First-principles data

F7 Ga1 Pb1 in P2_1 by HSE06 → calculated Eg^dir 3.57 eV
Ag15Co15In2Sb2O38 in P3 by r²SCAN+U+rVV10 → crystal density 7.26 g/cm3, formation energy with respect to competing phases 59 meV per atom
BaCaTe2 in P-3m1 by r²SCAN+rVV10 → net magnetic moment μ 0.0 μB/atom
Ni9Cu3Ge4Si2 in P-62m by r2SCAN → G 68 GPa, elastic modulus 182 GPa